With r2SCAN+U, we obtain for HoCoB5O10 (P21/c) a bulk modulus of 165 GPa. Calculations on orthorhombic Ca4Ni4Ge3 (Cmcm, no. 63) with r2SCAN yield a bulk modulus of 74 GPa. Calculations on cubic BaIrAs (P2_13, no. 198) with r2SCAN+rVV10 yield an electrons per atom (filled shells, As 4p) of 3.9 and a band centre from the Fermi level (filled shells, As 4p) of -3.80 eV. Calculations on tetragonal Ta2NiPt (P4mm, no. 99) with r2SCAN yield a colour CIELAB (L*) of 79, a colour CIELAB (a*) of 1, a colour CIELAB (b*) of -3 and a colour CIELAB (C*) of 3.